Computed values

cubic diindium trioxide, Ni substitutional on In (Ni$_{\mathrm{In}}$), charge 0, spin 1/2, on the In site with 6 O at a mean 2.18 Å, about Ci symmetry by DD-PBE0 on HSE06 geometries => net spin on all the In atoms 0.01 electrons, net spin on all the Ni atoms 0.99 electrons, net spin on all the O atoms 0.00 electrons